MgZrIrIn (space group F-43m) by SCAN+rVV10 -> electron effective mass 1.05 m_0
Cu4Ge2S2Te3Se (space group P1) by PET-OMat-S (machine-learned potential) -> vt (polycrystal) 1.997 km/s, Debye characteristic temperature from elastic data 232.6 K
Ge2SbTe4 (space group C2/m) by GGA-PBEsol -> lowest zone-center optical phonon frequency (negative if imaginary) 42.18 cm⁻¹
ordered W2.5Mo0.5Al (space group P-4m2), neutral V_Mo defect, 32-atom cell, from the pure elements by PET-OMat-S (machine-learned potential) -> E_f 3.1 eV
RuIrCuAl (space group P4mm) by DFT-LDA (remark: doubtful: it includes the strain energy of another functional's geometry) -> enthalpy of formation -0.2 eV/atom
Sr2SnO4 (space group Cmce), Pb substituting for Sr, 1 in 8 by HSE -> unit cell dimension a 5.739 Å, cell length b 12.52 Å, unit-cell parameter c 5.809 Å, average bond length at the dopant site (8 nearest neighbors) 2.784 Å, change in cell volume per atom 0.628 %
CoI2O6 (space group P21), (100)-oriented surface, 10.8 Å film by r²SCAN -> surface energy σ 0.6 J/m^2
LaP5 (space group P21/m), Ba_La defect, 16.7% Ba by GGA-PBEsol (remark: doubtful: this method may have relaxed the cell to another structure than the given one) -> unit cell dimension a 4.706 Å, cell length b 9.641 Å, unit-cell parameter c 5.667 Å, average bond length at the dopant site (10 nearest neighbors) 3.211 Å, change in cell volume per atom 2.389 %
Ti2MoAl2 (space group P-1) by PET-OMAD-S (machine-learned potential) -> cell volume per atom 16 Å³/atom
C11b MoGe2, Cd_Ge defect, 1 in 18 by OFR2 -> electronic DOS in a window of about ±0.4 eV centered on the Fermi energy 0.332 states/eV per atom
Ca2Zn3Al (space group Cm), (010)-oriented surface, 8.9 Å film by r²SCAN -> electronic DOS in a window of about ±0.2 eV centered on the Fermi energy 0.558 states/eV per atom
Sn3Sb4 (space group C2/m), Ga_Sn defect (site 1 of 3), 1 in 18 by GGA-PBEsol -> electronic DOS in a window of about ±0.4 eV centered on the Fermi energy 0.400 states/eV per atom